DFT results

compound; symmetry; theory; result
Mn2LiNaCl6; Pmn21; r2SCAN; "calculated density 2.64 g/cm^3; energy above the lowest-energy combination of other phases 26 meV atom⁻¹; cohesive energy per atom 3.47 eV atom⁻¹"
MnBe2F6; C2/c; r2SCAN+U+rVV10; "calculated density 2.97 g/cm^3; energy above the lowest-energy combination of other phases 25 meV atom⁻¹"